First-principles data

We ran RPBE-D3//r2SCAN+rVV10 on CO adsorbed on amorphous SiO2 with 2.1 OSiMe3 and 2.1 OH per nm² (non-dissociative adsorption, θ = 0.69 nm⁻²) (remark: not checked against measurements; one small patch, and a learned potential made the glass; the surface is metastable, as it has a lower form; at best metastable, as a reacted form is lower in r2SCAN+rVV10) and found that its adsorption energy, negative when adsorption is favourable is -0.17 eV.